Calculations on Cs4N6BrCl (Cmmm) with r²SCAN yield an energy of mixing from Cs2N3Br and Cs2N3Cl in the P4/mbm structure of 1.642 meV/atom.